Simulation summary

Calculations on the band of the Hf-O stretch of OH bonded to Hf (mixed with the motion of the slab's own bonds; the highest in wavenumber of 3 such; one mode per cell) at the reacting site before the step Hf-O-H* + TiCl4 → Hf-O-TiCl3* + HCl (earlier: HfCl4 binds at O-H and loses Cl as HCl, then H2O replaces the grafted group's Cl with OH, releasing HCl (three times)) on α-cristobalite SiO2(101) with 4.9 single silanols per nm² (1.6 nm² cell) with rev-vdW-DF2 (remark: such values missed their lab check in r2SCAN+rVV10; less sure, as it couples to atoms that were held) yield a harmonic frequency of 684 cm^-1.
Calculations on B diffusion along the Σ7 (321)[-111] symmetric tilt grain boundary in bcc W with GGA-PBEsol (remark: the same calculation in r2SCAN missed its lab check) yield a segregation energy relative to the most stable site in bulk W (negative = favourable) of -3.49 eV.
Calculations on HF2⁻-induced splitting of GeH2F-SiH3 (SiGe model cluster) at its Ge–Si bond under aqueous conditions (3 additional explicit water molecules, 1 M etchant, associative mechanism) with DLPNO-CCSD(T)/CBS//B3LYP-D4 plus ωB97M-V/SMD solvation (remark: this method missed its lab check; the change with temperature is unreliable; rough, as its top isn't a saddle; ωB97M-V's barriers for Ge and SiGe are far above those from measured etch rates) yield a decadic logarithm of the Eyring–Polanyi rate per bond in s⁻¹ at 80 °C with etchant at 1 mol dm⁻³ of -12.5.
Calculations on an O atom (bonded to 2 In and 2 Ga at 1.92 to 2.24 Å) in amorphous indium gallium zinc oxide with an atomic ratio of In:Ga:Zn = 3:2:1 (defect-free, melt-quenched sample 7) with HSE06 on r2SCAN geometries (remark: such values missed their lab check; a learned potential made the glass) yield an oxygen-17 quadrupolar coupling C_Q of 3.58 MHz.
With HSE06 on r2SCAN geometries, we obtain for an O atom (bonded to 1 Ga and 2 Zn; 3.42 Å from the defect) at an O vacancy with one H 3.9 Å away (charge -1; as H on metal; the missing O was bonded to 3 Ga; the metals nearest to the vacant site are Ga at 1.3 Å, Ga at 1.5 Å, Zn at 1.8 Å, Zn at 3.2 Å and Zn at 3.3 Å) in amorphous Ga-Zn oxide (Ga:Zn = 1:1) (remark: such values missed their lab check; a learned potential made the glass; metals trap two of the electrons) an oxygen-17 quadrupolar coupling C_Q of 4.01 MHz.
Calculations on a defect pair of Mg incorporated on the Al sublattice and an interstitial Cu atom in sapphire (alumina) (ground-state structure at each charge state q) with DD-r2SCAN (remark: not checked against measurements) yield a lowest eigenvalue of the elastic dipole tensor in charge state 0 (positive for lattice expansion) of 18.8 eV, a P2 (q = 0), elastic dipole tensor eigenvalue with P1 ≤ P2 ≤ P3 (positive for expansion) of 18.8 eV and a largest eigenvalue of the defect force-dipole tensor at charge 0 (positive when the defect expands the lattice) of 29.0 eV.
With r²SCAN, we obtain for a Zn atom (neighbours O at 1.96, 2.00, 2.01 and 2.02 Å; nearest metal Zn at 2.87 Å; 3.45 Å from the defect) at an O vacancy holding one H (charge 0; as H on metal; the missing O was bonded to 2 In and 1 Zn; nearest metals In at 2.1 Å, Zn at 2.5 Å, In at 2.5 Å, Zn at 2.6 Å and Zn at 3.7 Å) in low-density non-crystalline InGaZnO4 (mass density 4.75 g/cm³) (remark: a learned potential made the glass; this form is never the stable one in HSE06) a s-orbital spin population in the atom's PAW sphere of 0.002 electrons, an on-site p spin magnetisation within the PAW radius of 0.002 electrons and a d-projected spin population within the atomic PAW sphere of 0.001 electrons.
Calculations on a neutral N atom on Si's site in H-covered Si(001)-2×1, strained by −3.0% in its plane (2.22 nm² cell) with rev-vdW-DF2//r2SCAN+rVV10 (remark: r2SCAN+rVV10 missed its lab check) yield a segregation energy from the ninth atomic layer to the top atomic layer, with that site's H gone to the gas as ½ H2 (negative if favourable) of -1.34 eV.
With r²SCAN, we obtain for the recoil ejection of ZnCl from the surface of (10-10) surface of wurtzite ZnO, originally clean, then Cl-substituted (O replaced by 2 Cl, 0.7 per nm²) (Zn at z_top − 1.71 Å (z_top = highest atom), ZnCl kicked as one unit along the outward normal with its shared ligands, bonded to the surface via 2 Zn-O, 1 Zn-Cl and 1 Cl-Zn, A = 1.34 nm², T = 0 K) an avg. Bader charge (bonded Cl neighbors, pre-kick) of -0.62 e, an avg. Bader charge (bonded O neighbors, pre-kick) of -1.26 e and an avg. Bader charge (bonded Zn neighbors, pre-kick) of 1.26 e.
Calculations on an interstitial H atom in alpha-quartz germanium dioxide [P3121, trigonal] (N↑ − N↓ equivalent to 1 μB at q = 0 and 0 μB at q = -1) with DD-r2SCAN (remark: one charge is never the lowest (negative U); such values missed their lab check) yield a Franck–Condon relaxation energy in charge state 0 after a vertical transition from charge state -1 of 2.98 eV and a Franck–Condon relaxation energy in charge state -1 after a vertical transition from charge state 0 of 2.00 eV.
With HSE, we obtain for a defect pair of Ge incorporated on the Al sublattice and Mg incorporated on the Al sublattice in aluminum nitride (ground-state structure at each charge state q) (remark: the pair may not be bound; not checked against measurements) a formation energy relative to the unstrained crystal at -1.5% hydrostatic volume strain, charge -2, Fermi energy at the valence band edge of 284 meV, a formation energy relative to the unstrained crystal at +1.5% hydrostatic volume strain, charge -2, Fermi energy at the valence band edge of -286 meV, a change in defect formation energy at -2% biaxial strain in the (001) plane for charge state -2, with the Fermi level at the VBM of 668 meV, a change in defect formation energy at +2% biaxial strain in the (001) plane for charge state -2, with the Fermi level at the VBM of -759 meV, a change in defect formation energy at -1% strain under uniaxial stress along [100] for charge state -2, most favorable orientation, Fermi level at the VBM of 125 meV and a change in defect formation energy at +1% strain under uniaxial stress along [100] for charge state -2, most favorable orientation, Fermi level at the VBM of -145 meV.
With r²SCAN, we obtain for an O atom (bonded to 1 In, 1 Ga and 2 Zn at 1.88 to 2.35 Å) in amorphous indium gallium zinc oxide with an atomic ratio of In:Ga:Zn = 1:1:4 (defect-free, melt-quenched sample 6) (remark: such values missed their lab check; a learned potential made the glass; the sign means little, as η is near 1) an oxygen-17 quadrupolar coupling C_Q of 3.01 MHz and an asymmetry parameter of the nuclear quadrupole interaction of 0.94.